Computed values

[r2SCAN] BaPbSr2Hf4O12 (P4/mmm, No. 123): cell volume per atom = 14.0 Å3/atom
[PBE] PdNi2 (I4/mmm): polycrystalline longitudinal elastic wave velocity vl = 5.281 km s⁻¹, isotropic aggregate VS = 2.688 km s⁻¹, Debye temperature from elastic wave velocities = 386.6 K
[PBEsol] RbAuO (I4/mmm), (110) surface, 7.0 Å film: mean distance to the closest neighbouring atom = 2.263 Å, slab thickness d between the centres of the outermost atoms = 4.385 Å, minimum distance between any two atoms = 2.022 Å
[r2SCAN] Mg2ZnCd3O6 (Cm, No. 8): electron effective mass m* = 0.19 mₑ
[PBE+D3(BJ)] ordered Sn0.5Ge0.5(11-20) (P63mc, No. 186), H-terminated 6.5 Å slab (remark: doubtful: it includes the strain energy of another functional's geometry): excess energy per unit surface area vs. the bulk and free H2 molecules = 0.555 J/m2
[HSE06@PBE] MgCd2HgSe4 (Pmm2, No. 25): theoretical E_gap = 1.24 eV
[optB88-vdW] ordered Mo0.5W0.5Te2 (P-1, No. 2), neutral vacant Te site (site 3 of 4), pure-element reservoirs, 24-atom supercell (remark: doubtful: it includes the strain energy of another functional's geometry): formation enthalpy = 2.83 eV
[PBE] Mg4ZrN4 (P-43m, No. 215), Mg-site Li (site 2 of 2), 1/16 substitution: energy of substitution = 0.08 eV
[LDA] ZrSn3Si4S2O14 (Pm, No. 6): theoretical E_gap = 0.87 eV
[rSCAN] Pt2Al3 (P-3m1), (10-10) surface, 7.3 Å film: electronic density of states near the Fermi level (within about 0.2 eV) = 0.242 states/eV per atom
[PBEsol] AuCu3-type ScIn3(111), thickness t = 10.3 Å: mean distance to the closest neighbouring atom = 3.068 Å, slab thickness d between the centres of the outermost atoms = 8.138 Å, minimum distance between any two atoms = 3.018 Å
[PBE] Fe2Co3Ni3 (Pmmm, No. 47) (remark: doubtful: the average over energy may be far from the value at the Fermi level itself, and can even change the other way): electronic density of states near the Fermi level (within about 0.4 eV) = 0.886 states/eV per atom